First-principles data

LaAlGe2O7 in P21/c; HSE06 hybrid DFT; calculated VBM–CBM gap 5.34 eV
ZrTa2C in Cmmm, point defect S_i; r2SCAN meta-GGA (remark: with one C atom pushed out of its site, with the framework broken); E_b of one added S atom 0.62 eV